DFT results

## Sb2SeTe2 (P2_1/m, No. 11), ultrathin sheet, 1 layer thick
r2SCAN+D3(BJ) results
electron affinity: 4.3 eV

## NbPo2H (R3m), sheet, 2 layers
MS-B86bl results
electron affinity: 3.4 eV